DFT results

| Formula | Theory | Remark | Energy of the proposed path's top above the separately adsorbed reactants [eV] |
|---|---|---|---|
| N$_{2}$H$_{4}$* + F* → NH$_{2}$NH* + HF* step on the (100) surface of HfN with mixed Hf/N termination | rev-vdW-DF2 | this method missed its lab check; freeing the products takes more than this barrier; a lower minimum lies just before the saddle; probably too high; no saddle, and the path may rise further; a reactant or product has no intact minimum | 1.45 |
| the reaction H2* + F* → HF* + H* on Al-terminated D023-ZrAl3(110) | optB88-vdW//rev-vdW-DF2 | the same calculation in rev-vdW-DF2 missed its lab check; no saddle was found on the path | 1.63 |
| the reaction MoO2Br2* + SiI3* → MoO2Br* + SiBrI3* on Si-terminated Mo5Si3(110) | RPBE//rev-vdW-DF2 | close to its periodic image, so may depend on the cell's size; the barrier may be far too high, as the top wasn't joined to the reactant; no saddle, as the path falls straight to the products | 0.19 |